DFT results

trigonal WZrS2Se2 (space group P3m1), -0.8% (0001) biaxial strain / GFN1-xTB (tight binding) (remark: doubtful: it relaxed to a cell whose proportions differ from the given one's by over 8%) / calculated min. direct gap 0.386 eV
tetragonal Zr2Sn (space group I4/mmm) / r2SCAN+rVV10 / volume per atom 22.3 Å³/atom